DFT results

Calculations on interstitial H in amorphous In-Ga-O with an In/Ga atomic ratio of 1/1 (mean over sites) with HISS (remark: a learned potential made the glass; leaves out levels buried in the valence band, so may be too shallow) yield an occupied H single-particle level referenced to the conduction band edge, charge -1 of -3.00 eV. Calculations on interstitial H in amorphous InGaZnO4 (mean over 11 sites with 1 In + 1 Zn around the site) with hybrid DFT (HSE06) (remark: a learned potential made the glass; probably too shallow; leaves out levels buried in the valence band) yield an occupied H single-particle level referenced to the conduction band edge, charge -1 of -2.07 eV. With hybrid DFT (HSE06), we obtain for interstitial H in amorphous In-Ga-O with an In/Ga atomic ratio of 3/1 (mean over 18 sites with 2 In around the site) (remark: a learned potential made the glass; probably too shallow; leaves out levels buried in the valence band; some of its traps are shallow in r2SCAN, and may ionise in a larger cell) an occupied H single-particle level referenced to the conduction band edge, charge -1 of -1.70 eV. With hybrid DFT (HSE06), we obtain for interstitial H in amorphous In-Zn-O with an In/Zn atomic ratio of 5/1 (mean over 12 sites with 2 In around the site) (remark: a learned potential made the glass; probably too shallow; leaves out levels buried in the valence band) an occupied H single-particle level referenced to the conduction band edge, charge -1 of -1.53 eV. Calculations on interstitial H in amorphous Ga-Zn-O with an Ga/Zn atomic ratio of 2/1 (mean over 3 sites with 2 Ga around the site) with hybrid DFT (HSE06) (remark: a learned potential made the glass; probably too shallow; leaves out levels buried in the valence band) yield an occupied H single-particle level referenced to the conduction band edge, charge -1 of -2.83 eV. Calculations on a-In-Ga-Zn-O (In:Ga:Zn = 2:1:2) containing an H_i defect (mean over 5 sites with 2 Zn around the site) with hybrid DFT (HSE06) (remark: a learned potential made the glass; probably too shallow; leaves out levels buried in the valence band) yield an occupied H single-particle level referenced to the conduction band edge, charge -1 of -1.61 eV.